Simulation summary

At the LAK level, ordered MgSe$_{0.5}$Te$_{0.5}$ (P4/mmm, tetragonal) shows a ΔE relative to P3m1 of 180.9 meV atom⁻¹.